[r2SCAN] CuNi3Zn4 (space group I4/mmm): elastic constant (C11) = 221 GPa, elastic constant (C12) = 117 GPa, elastic constant (C13) = 143 GPa, elastic constant (C33) = 191 GPa, elastic constant (C44) = 106 GPa, elastic constant (C66) = 87.8 GPa
[r²SCAN+rVV10] C6H21BN3P (space group Cc): elastic constant (C11) = 24.4 GPa, elastic constant (C12) = 7.9 GPa, elastic constant (C13) = 1.9 GPa, elastic constant (C22) = 15.1 GPa, elastic constant (C23) = 6.5 GPa, elastic constant (C33) = 19.9 GPa
[r2SCAN] GaLaNi2 (space group Pmmn): elastic constant (C44) = 3.8 GPa, elastic constant (C55) = 24.1 GPa, elastic constant (C66) = 42.7 GPa
[r²SCAN+rVV10] RbAsSe2 (space group C2/c): elastic constant (C11) = 26.6 GPa, elastic constant (C12) = 9.0 GPa, elastic constant (C13) = 11.0 GPa, elastic constant (C22) = 28.0 GPa, elastic constant (C23) = 11.4 GPa, elastic constant (C33) = 25.9 GPa
[r²SCAN+U+rVV10] HfVI6 (space group P-31m): elastic constant (C11) = 22.8 GPa, elastic constant (C12) = 5.3 GPa, elastic constant (C13) = 3.7 GPa, elastic constant (C33) = 50.0 GPa, elastic constant (C44) = 4.6 GPa, elastic constant (C15) = -0.1 GPa
[r²SCAN+rVV10] C3H4KN3OS3 (space group P-1): elastic constant (C44) = 9.6 GPa, elastic constant (C55) = 12.6 GPa, elastic constant (C66) = 5.9 GPa, elastic constant (C14) = 0.5 GPa, elastic constant (C15) = 2.7 GPa, elastic constant (C16) = -1.8 GPa
[r2SCAN] Al6BaCo (space group P4/mmm): elastic constant (C11) = 135 GPa, elastic constant (C12) = 35.5 GPa, elastic constant (C13) = 46.8 GPa, elastic constant (C33) = 140 GPa, elastic constant (C44) = 48.1 GPa, elastic constant (C66) = 48.9 GPa
[r2SCAN] InY6Zn (space group I4/mmm): elastic constant (C11) = 93.5 GPa, elastic constant (C12) = 20.3 GPa, elastic constant (C13) = 39.6 GPa, elastic constant (C33) = 64.9 GPa, elastic constant (C44) = 46.8 GPa, elastic constant (C66) = 30.0 GPa
[r2SCAN] wolframite-type MgMoO4 (space group P2/c) (remark: elastically unstable): elastic constant (C46) = -39.8 GPa
[r2SCAN] Ba5Zr2N6 (space group P-1): elastic constant (C44) = 26.9 GPa, elastic constant (C55) = 27.9 GPa, elastic constant (C66) = 22.5 GPa, elastic constant (C14) = 0.4 GPa, elastic constant (C15) = 5.4 GPa, elastic constant (C16) = -2.5 GPa
[r²SCAN+rVV10] AsCa6PSb2 (space group P21/c): elastic constant (C11) = 62.7 GPa, elastic constant (C12) = 33.5 GPa, elastic constant (C13) = 24.4 GPa, elastic constant (C22) = 77.5 GPa, elastic constant (C23) = 27.2 GPa, elastic constant (C33) = 65.2 GPa
[r2SCAN] BiIn2WO8 (space group Cmmm): elastic constant (C11) = 397 GPa, elastic constant (C12) = 26.8 GPa, elastic constant (C13) = 129 GPa, elastic constant (C22) = 271 GPa, elastic constant (C23) = 115 GPa, elastic constant (C33) = 357 GPa
[r²SCAN+U] AgF6Ni (space group R-3): elastic constant (C11) = 62.7 GPa, elastic constant (C12) = 3.5 GPa, elastic constant (C13) = 35.6 GPa, elastic constant (C33) = 93.2 GPa, elastic constant (C44) = 46.0 GPa, elastic constant (C14) = -20.6 GPa
[r2SCAN] Ge2Sc3Zn4 (space group P-62m): elastic constant (C11) = 174 GPa, elastic constant (C12) = 46.4 GPa, elastic constant (C13) = 66.8 GPa, elastic constant (C33) = 172 GPa, elastic constant (C44) = 90.6 GPa
[r2SCAN] AgAuZr (space group Imm2): elastic constant (C44) = 69.8 GPa, elastic constant (C55) = 46.4 GPa, elastic constant (C66) = 90.5 GPa
[r2SCAN] CuGeIrS4 (space group Imma): elastic constant (C11) = 182 GPa, elastic constant (C12) = 57.9 GPa, elastic constant (C13) = 73.1 GPa, elastic constant (C22) = 206 GPa, elastic constant (C23) = 76.8 GPa, elastic constant (C33) = 167 GPa
[r²SCAN+rVV10] C9H6FeO8 (space group P-1): elastic constant (C44) = 8.5 GPa, elastic constant (C55) = 7.3 GPa, elastic constant (C66) = 8.7 GPa, elastic constant (C14) = -0.2 GPa, elastic constant (C15) = 2.4 GPa, elastic constant (C16) = -1.1 GPa
[r2SCAN] NV3Zn (space group Cmcm): elastic constant (C11) = 277 GPa, elastic constant (C12) = 111 GPa, elastic constant (C13) = 109 GPa, elastic constant (C22) = 310 GPa, elastic constant (C23) = 90.4 GPa, elastic constant (C33) = 306 GPa
[r²SCAN+rVV10] C11H9N5S (space group P-1): elastic constant (C44) = 25.7 GPa, elastic constant (C55) = 2.3 GPa, elastic constant (C66) = 2.3 GPa, elastic constant (C14) = 0.9 GPa, elastic constant (C15) = -1.3 GPa, elastic constant (C16) = 0.5 GPa
[r²SCAN+U] CeHO5S (space group P21/c): elastic constant (C11) = 130 GPa, elastic constant (C12) = 43.6 GPa, elastic constant (C13) = 74.6 GPa, elastic constant (C22) = 143 GPa, elastic constant (C23) = 60.7 GPa, elastic constant (C33) = 109 GPa
[r2SCAN] K4In2Si8O21 (space group P21/c): elastic constant (C44) = 42.1 GPa, elastic constant (C55) = 23.2 GPa, elastic constant (C66) = 35.4 GPa, elastic constant (C15) = 8.4 GPa, elastic constant (C25) = -1.0 GPa, elastic constant (C35) = 17.0 GPa
[r2SCAN] B3K2O8Sb (space group P21/c): elastic constant (C11) = 195 GPa, elastic constant (C12) = 17.7 GPa, elastic constant (C13) = 34.4 GPa, elastic constant (C22) = 111 GPa, elastic constant (C23) = 29.5 GPa, elastic constant (C33) = 88.0 GPa
[r²SCAN+rVV10] BaS3Te (space group Pna21): elastic constant (C44) = 14.2 GPa, elastic constant (C55) = 16.5 GPa, elastic constant (C66) = 20.4 GPa
[r2SCAN] FePtRh4 (space group P4/mmm): elastic constant (C11) = 450 GPa, elastic constant (C12) = 117 GPa, elastic constant (C13) = 195 GPa, elastic constant (C33) = 363 GPa, elastic constant (C44) = 152 GPa, elastic constant (C66) = 95.0 GPa
[r2SCAN] VPt7Ge2 (space group I4/mmm): elastic constant (C11) = 297 GPa, elastic constant (C12) = 190 GPa, elastic constant (C13) = 180 GPa, elastic constant (C33) = 242 GPa, elastic constant (C44) = 78.1 GPa, elastic constant (C66) = 130 GPa
[r2SCAN] AlS4Y6 (space group Cmcm): elastic constant (C44) = 32.9 GPa, elastic constant (C55) = 48.5 GPa, elastic constant (C66) = 75.7 GPa
[r2SCAN] C5Ti5W (space group C2/m): elastic constant (C44) = 152 GPa, elastic constant (C55) = 180 GPa, elastic constant (C66) = 150 GPa, elastic constant (C15) = -16.6 GPa, elastic constant (C25) = 0.7 GPa, elastic constant (C35) = 14.8 GPa
[r2SCAN] LT-Mo2O8Zr: elastic constant (C44) = 40.6 GPa, elastic constant (C55) = 16.2 GPa, elastic constant (C66) = 27.5 GPa
[r2SCAN] Cr3Fe (space group Pm-3n): elastic constant (C11) = 291 GPa, elastic constant (C12) = 6.7 GPa, elastic constant (C44) = 89.2 GPa
[r2SCAN] Ca2SnIrO6 (space group P21/c): elastic constant (C46) = 0.7 GPa
[r2SCAN] Au4Y3 (space group R-3): elastic constant (C11) = 136 GPa, elastic constant (C12) = 73.4 GPa, elastic constant (C13) = 78.0 GPa, elastic constant (C33) = 135 GPa, elastic constant (C44) = 34.2 GPa, elastic constant (C14) = -1.3 GPa
[r²SCAN+rVV10] HfP4Sr4 (space group P-43n): elastic constant (C11) = 82.1 GPa, elastic constant (C12) = 34.7 GPa, elastic constant (C44) = 25.9 GPa